Computed values

crystal; system; method; remark; monolayer 2D elastic constant C11 [N/m]; monolayer 2D elastic constant C12 [N/m]
antiparallel bilayer MgI2 sliding from AbC AcB to AbC BaC stacking; bottom-up stacking notation, uppercase anions; r2SCAN+rVV10; not checked against measurements; 34.4; 9.2
a parallel bilayer of GaS sliding from AbbA BccB to AbbA CaaC stacking; at +4% biaxial strain, sites lettered from the bottom, anions in capitals; r2SCAN+rVV10; not checked against measurements; 72.1; 13.5